Simulation summary

[DFT (PBEsol)] SrPtIn (space group Pnma), r2SCAN-optimized geometry with lattice parameters b < a < c: ρ₀λ product along a (constant mean free path approximation) = 21.8 ×10⁻¹⁶ Ω m², product of bulk resistivity and electron mean free path for current along b, with constant mean free path = 12.5 ×10⁻¹⁶ Ω m², (ρ₀λ)_c, constant mean free path = 26.8 ×10⁻¹⁶ Ω m², ρλ product (constant mean free path, from the direction-averaged conductivity) = 18.4 ×10⁻¹⁶ Ω m²
[B2GP-PLYP-D3(BJ)//ωB97X-D3(BJ)] gas-phase dissociative electron attachment e⁻ + SiF3(hfac) → SiF3 + hfac⁻, hfac: hexafluoroacetylacetonato (remark: not checked against measurements): Eth (thermochemical, 0 K) = 0.58 eV
[RPBE on rescaled rev-vdW-DF2 geometries] single Ta_Ir defect on a site 0.7 Å under the stepped (211) surface of Ir (remark: the same calculation in rev-vdW-DF2 missed its lab check on pure metals): E_sub (Ta replacing Ir, solid Ta and Ir as references) = -2.05 eV, segregation energy E_seg with respect to the same type of site at a depth of 4.6 Å (negative if this site is favoured) = -0.09 eV
[RPBE] rhodium (Rh) (space group Fm-3m), (110)[001] shear loading, all other σij = 0 (remark: past the first instability in r2SCAN): true stress in shear at 31.5% strain = 27.5 GPa
[hybrid DFT (HSE06)] β-Si3N4 (space group P63/m), Zn on Si's site, in its lowest form at each charge (remark: the supercell may bias an open shell's anisotropy; not checked against measurements): lowest principal elastic dipole moment at charge -1 and EF = Ev (positive sign: defect expands the lattice) = 11.5 eV, intermediate principal value of the elastic dipole tensor (positive = expansive) for charge state -1, Fermi level at the VBM = 13.4 eV, most positive principal value of the elastic dipole tensor for charge state -1, Fermi level pinned at the VBM (positive for an expansive defect) = 18.6 eV
[one-shot HSE06 on r2SCAN+rVV10 orbitals and geometries] polar o-phase (Pca21) HfO2 (100) film with 8 layers of metal ions and vacuum on both sides, without surface passivation, polar axis along [001] (remark: this method missed its lab check; the k-mesh can miss a band edge): ionisation energy I from bulk Ev (mean of top and bottom faces) = 8.79 eV
[rev-vdW-DF2] the reaction SiH2Br* → SiH2* + Br* on Si-terminated tetragonal WSi2(112) (remark: not checked against measurements): reaction energy relative to isolated adsorbed species, without coadsorbate interactions = -0.54 eV
[DFT (r2SCAN)] amorphous InGaZnO4, Zn atom (bonded to 4 O; 2.46 Å from the defect) at an O vacancy holding two H (charge +2; as one H on metal and a hydroxyl; the missing O was bonded to 2 In, 1 Ga and 1 Zn; nearest metals Ga at 2.0 Å, In at 2.2 Å, Zn at 2.5 Å, In at 2.5 Å and Zn at 3.2 Å) (remark: not checked against measurements; a learned potential made the glass; without the cell's charged background, about 0.2 eV higher per unit of positive charge; with the core hole its sign may differ): initial-state Zn 1s core-level shift (CLS) from the mean Zn binding energy in the defect-free film = -0.11 eV, initial-state Zn 1s core-level binding energy shift relative to the same atom in the defect-free structure = 0.23 eV
[DFT (r2SCAN)] monoclinic zirconia (space group P21/c), Rh at the Zr position, total magnetic moment 1 μB for q = -4 and 0 μB for q = -5, metastable configuration at q = -4 (remark: one charge is never the lowest (negative U); it has rearranged away from the named sites; this method missed its lab check): trap level Et − Ev (5−/4−) = 3.68 eV, trap depth Ec − Et (5−/4−) = 0.47 eV
[DFT (r2SCAN)] Σ = 3 (111) symmetric tilt boundary about [1-10] in bcc tungsten decorated with interstitial carbon, 1 C per 0.17 nm² of GB, tension ⊥ GB, 0 K, fixed lateral cell, 30-site bicrystal, min. lateral size 4.5 Å, GB–GB distance 14 Å (remark: a rearranged structure's, as it gave way in part first, so it may depend much on the loading steps): mean lateral stress (at the highest normal stress, tension positive) = 27.4 GPa, shear stress on the boundary plane (at the highest normal stress) = 0.0 GPa
[r2SCAN+rVV10] initially bare rutile SnO2(110), after adsorbing 4.7 HCl per nm², 1.29 nm² cell (remark: sensitive to the slab's thickness): Q_Bader (mean, before modification) of surface O that ends up bonded to 1 added H = -1.22 e, mean Bader charge of surface O bonded to 1 added H, after modification = -1.26 e, average backbond length to Sn before the modification for surface O bound to 1 of the added H (intact backbonds only) = 1.978 angstrom, final mean length of surviving O–Sn back bonds at surface O coordinated by 1 added H = 2.101 angstrom
[RPBE] Σ3 (112)[1-10] symmetric tilt CSL boundary in CsCl-type RuAl with Ru substituted by Mg, 1 solute atom per 0.87 nm² (remark: not checked against measurements): ΔW_sep per solute atom (Rice-Wang), solute at the most stable site of either fracture surface, negative for embrittlement = -1.71 eV